{"compound": "AgTlAt2", "space_group": "I4/mcm", "method": "r2SCAN+rVV10", "formation enthalpy [eV atom⁻¹]": -0.4}
{"compound": "Cs2NpTe3", "space_group": "No. 63", "method": "r2SCAN+rVV10", "electron effective mass m* [m_0]": 0.17}
{"compound": "YNi4Pd8", "space_group": "No. 139", "method": "DFT-r2SCAN", "density of states at the Fermi level [per eV per atom]": 0.73}
{"compound": "V5MoAl2", "space_group": "No. 115", "method": "DFT-r2SCAN", "K0 [GPa]": 178}
{"compound": "ScCrMn", "space_group": "No. 24", "method": "DFT-r2SCAN", "elastic stiffness C44 [GPa]": 64.8, "elastic stiffness C55 [GPa]": 54.5, "elastic stiffness C66 [GPa]": 24.4}
{"compound": "Ba2ScIrO6", "space_group": "Fm-3m", "method": "DFT-r2SCAN", "B/G ratio": 1.77, "longitudinal acoustic velocity [km s⁻¹]": 6.21, "transverse acoustic velocity [km s⁻¹]": 3.53, "average speed of sound [km s⁻¹]": 3.92, "Debye temp. [K]": 490, "minimum lattice thermal conductivity [W/m-K]": 1.3}
{"compound": "kappa-Na2Si2O5", "method": "DFT-r2SCAN", "m*_DOS (electrons) [m_0]": 0.50, "conduction-band effective DOS at 300 K [per cm³]": 8.8e+18, "energy separation to the next conduction band [eV]": 1.03, "hole eff. mass [m_0]": 8.5, "effective hole mass for density of states calculations [m_0]": 17, "valence-band effective DOS at 300 K [per cm³]": 1.7e+21}
{"compound": "Mn7SnN2", "space_group": "P4/mmm", "method": "DFT-r2SCAN", "ε2 at 0.5 eV excluding the intraband (Drude) term": 54, "ε2 at 0.75 eV excluding the intraband (Drude) term": 30, "ε2 at 1 eV excluding the intraband (Drude) term": 22, "ε2 at 1.25 eV excluding the intraband (Drude) term": 19, "ε2 at 1.5 eV excluding the intraband (Drude) term": 18, "ε2 at 2 eV excluding the intraband (Drude) term": 16}